First-principles data

Formula	Space group	Case	Theory	Remark	Result
Bi2SSeI2	Pm	sheet, 2 layers	r²SCAN+D3(BJ)	-	electron effective mass m* 0.26 m0
ErH3	P-3c1	-	HISS	-	DOS within ~0.4 eV of E_F 0.004 states/eV per atom; highest spin magnetic moment among all atomic sites 2.945 Bohr magnetons
molybdenum dioxydichloride (MoO₂Cl₂)	-	2D sheet	HSE06	-	CBM depth below vacuum 5.43 eV
In₆Ga₂Bi	No. 12	-	PBEsol	-	enthalpy of formation 0.03 eV atom⁻¹
silver bichromate (Ag₂Cr₂O₇)	No. 12	vanadium on the Cr site, 1 in 6	r2SCAN	doubtful	energy of substitution -1.21 eV
PdAu₃Sn₆	No. 156	-	PET-OMat-S (machine-learned potential)	-	bulk modulus K 67 GPa
LaRuIrB₂	No. 119	-	PBEsol	-	V/N 15.3 Å^3/atom
V2Mn3Al	P4/mmm	-	PBEsol	-	DOS within ~0.4 eV of E_F 0.793 states/eV per atom; spin polarisation of the electronic states near the Fermi level -49.43 %; highest spin magnetic moment among all atomic sites 0.959 Bohr magnetons
HfTi3Pd2	P4mm	-	r²SCAN+rVV10	-	V/N 16.6 Å^3/atom
KLiO	No. 64	(001)-oriented surface, 6.4 Å film	HSE06	-	ionization energy 4.45 eV
Ag₂AuGaF₆	No. 12	-	GW (G0W0@HSE06)	-	calculated width of the largest electronic gap close to E_F 3.994 eV; calculated HOMO-LUMO energy gap ΔE_HL 3.994 eV
Cs₅CuBi₂	No. 166	-	DSH	-	calculated width of the largest electronic gap close to E_F 1.380 eV; calculated HOMO-LUMO energy gap ΔE_HL 1.380 eV